Simulation summary

According to DFT-PBEsol, B6Ni20Sn3 [Fm-3m, cubic] (remark: doubtful) has a net moment of 0.0 μB per atom.
In experiments on unstrained LaAl2 (Fd-3m), the bulk modulus is 69 GPa. According to DFT-PBEsol, lanthanum dialuminide (LaAl2) [Fd-3m, cubic] (in the CaAl2 lattice) has a bulk modulus of 84 GPa.
At the PET-OMAD-S (machine-learned potential) level, AsBiK4Zn [R3m, rhombohedral] ((10-10) in-plane biaxial strain of +1%, no out-of-plane cell relaxation) (remark: without LO-TO splitting) shows a top optical phonon of 297 cm⁻¹.
At the PET-OMat-S (machine-learned potential) level, ordered GdGe0.5Si0.5 [Amm2, orthorhombic] (-0.8% (001) biaxial strain) shows a volume of 23 Å³ per atom.
At the DFT-PBEsol level, tetragonal rutile vanadium(IV) oxide (-1% (001) biaxial strain) shows a density of states within about 0.2 eV of the Fermi level of 0.498 states/eV per atom, a spin polarisation near the Fermi level of 87.63 %, a largest spin moment on one atom of 1.023 μB, an energy relative to the unstrained cell of 2.921 meV/atom and a mean in-plane stress, positive in tension of -4.620 GPa.
When HgSe (F-43m) is measured, the band gap is 0.0 eV (zero-gap material). At the PBE+D3(BJ) level, cinnabar-type HgSe [P3221] shows a calculated smallest direct gap of 0.621 eV.
According to DFT-PBEsol, CHfMoN [P-6, hexagonal] (at 12 gigapascals) has a density of states within about 0.4 eV of the Fermi level of 0.305 states/eV per atom.
According to DFT-PBE, Mg7Nb4V2 [R-3m, rhombohedral] has a lattice constant a of 5.325 Å and a lattice constant c of 29.34 Å.
At the PBE0 level, Si5Sn [P3m1, trigonal] (+1% (0001) biaxial strain) shows a calculated band gap of 1.6 eV.
At the DFT-PBEsol level, a sheet of HfNbTe4 shows a mean distance to the nearest neighbour of 2.812 Å, a height between the outermost atoms of 3.661 Å, a lattice constant a of 3.734 Å, a lattice constant b of 6.492 Å and a mean distance from the Te site to its 3 nearest neighbours of 2.823 Å.
At the SevenNet-0+D3(BJ) (machine-learned potential) level, In2O5Pb2 [Ima2, orthorhombic] shows a lowest optical phonon at the zone centre (negative if imaginary) of 47.47 cm⁻¹.
At the MACE-MPA-0 (machine-learned potential) level, BGa2Ni6 [P-62m, hexagonal] shows a bulk modulus of 171 GPa.
At the DFT-r2SCAN level, CN7Ta8 [Pm, monoclinic] (+1.5% strain applied along the [100] axis) shows a volume of 13 Å³ per atom.
At the PBE+U level, Al2GaGd5 [I4/mcm, tetragonal] shows an energy of formation of -0.3 eV per atom.
At the PET-OMat-S (machine-learned potential) level, MoN5Ti4 [R-3m, rhombohedral] (-2% (0001) biaxial strain) shows an energy relative to the unstrained cell of 9.933 meV/atom and a mean in-plane stress, positive in tension of -8.500 GPa.
When Si0.5Ge0.5 (alloy, amorphous) is measured, the optical gap is 1.43 eV (film, hydrogenated a-Si,Ge:H, about 50 at.% Ge, magnetron sputtered, Tauc plot). According to DFT-r2SCAN, SiGe [Ama2] (-1% uniaxial strain along [010]) has a calculated band gap of 0.5 eV.